[HSE] Ge₂Hg₂P₃Sb (C2), on the lattice of Cd2Ge2P3Sb: calculated smallest direct gap = 0.259 eV
[LDA] LaYMn2Co2As4 (C222), on the lattice of LaYMn2Co2P4: N(E) within ~0.2 eV of EF = 0.529 states/eV per atom